Computed values

In5Sn3 [P4/mmm] by AM05 (remark: doubtful: it includes the strain energy of another functional's geometry) → ΔHf 0.00 eV/atom